| Compound | Symmetry | System | Functional | Remark | Result |
|---|---|---|---|---|---|
| monoclinic Hf0.75Zr0.25O2 (P21/c) alloyed with Ti at 6.25% of the metal sites | - | zero pressure, one Hf23Zr7Ti2O64 SQS | r²SCAN | - | mean static dielectric constant at fixed strain 19.4; lowest principal static κ at fixed strain 15.7; intermediate principal low-frequency dielectric constant at constant strain, ionic plus electronic 20.2; ε_max^S (static, largest principal value) 22.5 |
| amorphous InGaZnO_x (In/Ga/Zn molar ratio 10/1/1) | - | In atom (with a share of the trapped electrons; neighbours O at 2.06, 2.21, 2.22, 2.24 and 2.29 Å; nearest metal In at 3.03 Å; 2.75 Å from the defect) at interstitial H (charge -1; as a hydroxyl; nearest metals Zn at 2.5 Å, In at 2.6 Å, In at 2.8 Å, In at 2.9 Å and In at 3.3 Å) | LAK on r²SCAN geometries | such values missed their lab check, which had only other elements; a learned potential made the glass; it may ionize in a larger cell; metals trap two of the electrons, and in HSE06 such forms are almost never as stable as charge +1 | C_Q (e²qQ/h) of ¹¹⁵In 185 MHz; EFG asymmetry parameter η 0.76 |
| Mo((CH3)3CN)2(CH3NCH2)(N(CH3)2) adsorbed on Mo/Si-terminated tetragonal MoSi2(110) | - | - | rev-vdW-DF2 | this method missed its lab check | E_form using solid Mo and CH4, NH3 and H2 gases as references 7.65 eV |
| cleavage of the Si–N bond by aqueous HF2⁻ in the SiF3-N(CH3)SiH3 cluster model of SiCN | - | 3 additional explicit waters, etchant concentration 1 mol/L, associative mechanism, alternative to the lowest-energy path located | r²SCAN-D4/SMD//B3LYP-D4 | this method missed its lab check; ωB97M-V's Si-N barriers are far below those from measured etch rates | Gibbs free energy barrier at 25 °C (largest rise from the reactants or any preceding minimum) 38.7 kJ mol⁻¹ |
| bare Ta(110) | - | ordered monolayer of the phosphonic acid C8H19O3P (R-PO(OH)2 → RPO3H* + ½ H2, R = octyl) | BEEF-vdW on rev-vdW-DF2 geometries | not checked against measurements; a small difference, which magnifies errors | ΔE per added molecule (3.72 → 4.35 molecules/nm², ΔE < 0 favorable) -3.8 eV; ΔE per added molecule (4.35 → 5.21 molecules/nm², ΔE < 0 favorable) -1.0 eV |
| adsorbate-free Rh (111) facet | - | surface Rh atom (bonded to 9 Rh, and to Si of the adsorbate; 0.1 Å above the adsorbate-free surface's top heavy atom) beside the adsorbed product of the step SiMe3(NMe2) → SiMe3* + NMe2*, at a coverage of 1.01/nm² | r²SCAN+rVV10 | the product may have lower forms | min. Rh-Rh bond distance 2.67 Å; maximum Rh–Rh bond length 2.72 Å; Rh–Si(ads) bond length 2.34 Å |
| a shorted capacitor of wurtzite Al0.67Sc0.33N (0001) between Ti-ended TiN(111) electrodes | - | 8 cation planes thick, ordered alloy with zigzag chains of the rarer cation, rock-salt TiN strained to fit the film, single domain, with Al in place of the metal of the electrode's first plane at its top interface, at the top electrode | PBEsol with a finer k-mesh on r²SCAN+rVV10 geometries | the same calculation in r2SCAN+rVV10 missed its lab check; the electrode is strained by up to 5.6%; an interface reacted; includes any change in the interface's bonding | switching-induced shift of the electron injection barrier (P away from minus toward the electrode) -0.96 eV |
| beta-gallium oxide | C2/m, monoclinic | O_i-Sn_Ga associate, charge 0, spin 1/2, on the Ga site with 6 O at a mean 2.00 Å, about C1 symmetry, nucleus: Ga with 5 O at 1.83 to 2.22 Å, 2.22 Å from the atom with the most spin | PBEsol on HSE06 geometries | this charge is never the stable one | ⁶⁹Ga quadrupolar coupling constant C_Q 21.9 MHz; N↑ − N↓ in the atom's Voronoi cell -0.004 electrons |
| cubic scandium trialuminide (Al3Sc) | Pm-3m, cubic | suspended 2.53 nm diameter [100]-oriented nanowire, 120 atoms/cell, cell formula Al90Sc30 | RPBE on rescaled r²SCAN geometries | not checked against measurements | energy per atom relative to the bulk crystal at 0 K 0.234 eV/atom; excess energy normalized by the nominal surface area at 0 K 1.35 J m-2 |
| YPt2Si2 | I4/mmm | - | LAK | not checked against measurements; the lattice has imaginary phonons at 295 K in one or more functionals | areal ballistic conductance for transport normal to the (001) plane 0.727 ×10¹⁵ S/m²; areal ballistic conductance for transport normal to the (100) plane 0.619 ×10¹⁵ S/m²; areal ballistic conductance for transport normal to the (110) plane 0.602 ×10¹⁵ S/m²; areal ballistic conductance for transport normal to the (101) plane 0.654 ×10¹⁵ S/m²; areal ballistic conductance for transport normal to the (111) plane 0.623 ×10¹⁵ S/m²; average Sharvin conductance per unit area over all plane orientations 0.668 ×10¹⁵ S/m² |
| the aqueous cleavage of the Si-O bond of Si(OH)2F-OSi(OH)3 (a cluster model of SiO2) by water | - | 4 further explicit waters, in pure water, an alternative to the lowest path found, associative path | ωB97M-V/SMD//B3LYP-D4 | this method missed its lab check | Gibbs free energy barrier at 25 °C (largest rise from the reactants or any preceding minimum) 53.8 kJ mol⁻¹ |
| zb-GaN:Be,Hf with Be on 4.17% and Hf on 4.17% of cation sites | - | zero pressure, one Ga44Be2Hf2N48 SQS | HSE06 on r²SCAN+rVV10 geometries | not checked against measurements | VBM position with the wurtzite VBM as zero, anion-aligned 0.03 eV; ΔCBM vs. wurtzite, anion alignment -0.22 eV |
| cubic ruthenium monosilicide (RuSi) | Pm-3m, cubic | Ti solute, chemical-potential range limited by precipitation of the pure elements or by vacancies forming spontaneously, without other compounds as competing phases | PBEsol on r²SCAN geometries | the same calculation in r2SCAN missed its lab check; this route is in doubt | equilibrium E_a for Ru-vacancy-assisted diffusion from the ground-state site, Ru-rich 7.31 eV; activation energy for Ru-vacancy-mediated diffusion at equilibrium under Si-rich conditions, referenced to the most stable site 4.55 eV |
| amorphous InGaZnO_x (In/Ga/Zn molar ratio 1/4/1) | - | O atom (bonded to 1 Ga and 2 Zn at 1.78 to 2.02 Å), non-defective cell, melt-quench realization 5 | HSE06 on r²SCAN geometries | such values missed their lab check; a learned potential made the glass | ¹⁷O quadrupole coupling constant (C_Q) 5.36 MHz |
| Langmuir–Hinshelwood step MoF6* + Al* → MoF5* + AlF* on the (110) surface of Mo precovered with 14.3 Al per nm² | - | slab cell with a surface area of 1.12 nm² | optB88-vdW//rev-vdW-DF2 | the same calculation in rev-vdW-DF2 missed its lab check on clean surfaces' barriers; an adsorbed state may be short-lived; the path may rise further; only an estimate, as no saddle converged | E_a relative to separately adsorbed reactants 0.36 eV |
| the aqueous cleavage of the Ga-O bond of GaCl2(H2O)-OGa(OH)2(H2O) (a cluster model of Ga2O3) by OH⁻ | - | 3 further explicit waters, etchant at 1 mol/L, hydrolysis | ωB97M-V/SMD//B3LYP-D4 | this method missed its lab check; the change with temperature is unreliable; the metal has fewer neighbors than in many solids, so may react far more easily than its film; the metal may hold too few waters; ωB97M-V's barriers on metals are below measured ones; forms with a further bridge, which can be much lower, were left out | Gibbs free energy barrier at 80 °C (largest rise from the reactants or any preceding minimum) 28.5 kJ mol⁻¹; log10(k_Eyring/s⁻¹) per bond at 80 °C with 1 mol/L etchant 8.7 |